We ran r2SCAN meta-GGA on Mg2Pd3Si in R-3m and found that its states at the Fermi level per eV per atom of its element (Pd 4d) is 0.12 and its states at the Fermi level per eV per atom of its element (Si 3p) is 0.29.
We ran r²SCAN+rVV10 on Rb2HgAuCl6 in C2/m and found that its volume is 29.0 Å³ per atom.
When MgCrP2O7 in C2 is calculated with r²SCAN+U, the magnetic moment is 0.00 μB per atom.
We ran r²SCAN+rVV10 on C17H18N2O in P-1 and found that its energy above hull is 187 meV/atom, its cohesive energy is 4.94 eV/atom and its density is 1.33 g/cm³.
We ran r2SCAN meta-GGA on MgNiSi3 in Cmmm and found that its resistivity times mean free path along worst axis is 63.7 ×10⁻¹⁶ Ω m².
We ran r2SCAN meta-GGA on RaLaF5 in C2/c and found that its mean Bader basin volume (Ra) is 27.5 Å³, its mean Bader basin volume (La) is 17.5 Å³ and its mean Bader basin volume (F) is 15.2 Å³.
When ScAu8 in I4/mmm is calculated with r2SCAN meta-GGA, the resistivity times mean free path along worst axis is 14.2 ×10⁻¹⁶ Ω m².
We ran r2SCAN meta-GGA on Fr2PaF6 in P-3m1 and found that its nearest neighbours (Pa–F) is 2.20 Å and its nearest neighbours (Fr–F) is 3.13 Å.
We ran r2SCAN meta-GGA on YbCo4P12 in Im-3 and found that its field gradient Vzz (Yb) is 0.00 ×10²¹ V/m², its field gradient Vzz (Co) is -0.77 ×10²¹ V/m², its field gradient's asymmetry (Co) is 0.00, its quadrupole coupling size (Co) is 7.79 MHz, its highest NQR line (Co) is 1.67 MHz and its field gradient Vzz (P) is -4.60 ×10²¹ V/m².
We ran r²SCAN+rVV10 on K2TaBr6 in P21/c and found that its sizes of spin moments (with spin-orbit coupling, Ta) is 0.59 μB and its net spin moment (with spin-orbit coupling) is 0.97 μB per formula unit.
When BaTiS4 in C2/c is calculated with r²SCAN+rVV10, the calculated least direct gap is 1.71 eV.
When SrMg4Au in Pmma is calculated with r2SCAN meta-GGA, the electrons per atom (filled shells, Au 5d) is 9.8 and the band centre from the Fermi level (filled shells, Au 5d) is -5.21 eV.
We ran r2SCAN meta-GGA on K2HgSnPo4 in I-42m and found that its r2SCAN gap without the coupling is 0.21 eV.
We ran r2SCAN meta-GGA on Sc3Au2Zn7 in R-3m and found that its electrons per atom (filled shells, Sc 3d) is 2.1, its band centre from the Fermi level (filled shells, Sc 3d) is -1.63 eV, its electrons per atom (filled shells, Au 5d) is 9.7, its band centre from the Fermi level (filled shells, Au 5d) is -5.11 eV, its electrons per atom (filled shells, Zn 3d) is 10 and its band centre from the Fermi level (filled shells, Zn 3d) is -7.57 eV.
When CeCuMgS3 in P21/m is calculated with r2SCAN meta-GGA, the nearest neighbours (Cu–S) is 2.30 Å, the nearest neighbours (Mg–S) is 2.54 Å and the nearest neighbours (Ce–S) is 2.86 Å.
We ran r2SCAN meta-GGA on LaPdGa3 in I4mm and found that its formation energy is -0.80 eV per atom.
We ran r2SCAN meta-GGA on Y3C2Sb in P63/mmc and found that its sizes of spin moments (with spin-orbit coupling, C) is 0.16 μB and its net spin moment (with spin-orbit coupling) is 0.46 μB per formula unit.
When Tl5ICl4 in C2/m is calculated with r²SCAN+rVV10, the electrons per atom (filled shells, Tl 6s) is 1.9, the band centre from the valence band top (filled shells, Tl 6s) is -3.74 eV, the electrons per atom (filled shells, Tl 6p) is 0.8, the electrons per atom (filled shells, I 5p) is 5.2, the band centre from the valence band top (filled shells, I 5p) is -1.43 eV and the electrons per atom (filled shells, Cl 3p) is 5.4.
We ran r2SCAN meta-GGA on Sr2MgIr3As4 in P-4m2 and found that its mean Bader basin volume (Sr) is 17.6 Å³, its mean Bader basin volume (Mg) is 6.1 Å³, its mean Bader basin volume (Ir) is 23.5 Å³ and its mean Bader basin volume (As) is 21.2 Å³.
We ran HSE06 hybrid DFT on Ca5Cu2N4 in P4/ncc and found that its calculated least direct gap is 1.21 eV and its calculated band gap with spin-orbit coupling is 1.19 eV.
When Ta3Mo2Ir in Cmmm is calculated with r2SCAN meta-GGA, the elastic constant (C44) is 100 GPa, the elastic constant (C55) is 105 GPa and the elastic constant (C66) is 168 GPa.
When Sc3ZnAl3 in Imm2 is calculated with r2SCAN meta-GGA, the log moment slope with log volume is 0.09 and the hydrostatic bulk modulus is 80.6 GPa.
When Ta3Sb in Pm-3n is calculated with r2SCAN meta-GGA, the states at Fermi level with spin-orbit coupling is 0.25 per eV per atom.
When Pd6GeSb2 in P-62m is calculated with r2SCAN meta-GGA, the absorption of a small sphere in water (400 to 700 nm) is 17 μm²/μm³ and the absorption of a small sphere in water (700 to 1350 nm) is 5.2 μm²/μm³.